Calculated properties

According to a learned potential, which relaxed it where DFT didn't, Zr4Si3Sb4 [P-42m, #111] has a MLFF-relaxed volume of 21.82 Å³ per atom, a formation energy of the structure optimised solely with a machine-learnt potential of -0.459 eV atom⁻¹ and an energy above the convex hull after relaxation with a machine-learned potential alone of 263 meV atom⁻¹.

At the r2SCAN+rVV10 level, K6Mg5(CO3)8 [R-3, #148] shows a ΔHf of -2.11 eV atom⁻¹.

At the HSEsol level, Rb2CuI3 [Pnma, #62] shows a theoretical lowest direct bandgap of 3.54 eV, a theoretical Eg (with SOC) of 3.35 eV, a D_calc of 4.41 g cm⁻³ and a decomposition energy ΔEd (compound minus competing phases) of 3 meV atom⁻¹.

According to r2SCAN+rVV10, Ba2Eu2ON2 [I4/mmm] (remark: the magnetic order is undecided) has a net magnetic moment μ of 1.93 μ_B/atom.

At the r²SCAN level, CsSbCl6 [R-3m] shows a D_calc of 3.02 g cm⁻³.

According to r²SCAN, Ce3Sn [Pm-3m, #221] has a maximum local magnetic moment of 1.38 Bohr magnetons, a volume magnetization μ0M of 0.50 T, a spin polarization ratio at the Fermi energy (absolute value) of 41 % and an energy advantage of parallel spin alignment over the best alternative arrangement of 37 meV per magnetic atom.

At the r²SCAN level, AgAsO2 [C2, #5] shows a D_calc of 5.34 g cm⁻³.

At the r²SCAN level, GdRu4Si4 [P4/nmm] shows a modulus of rigidity of 92 GPa and a tensile modulus of 238 GPa.